First-principles data

Cu2Al2Se3Te (C2), -0.8% uniaxial strain along [100] by PET-OMAD-S (machine-learned potential) → volume per atom 23 A^3/atom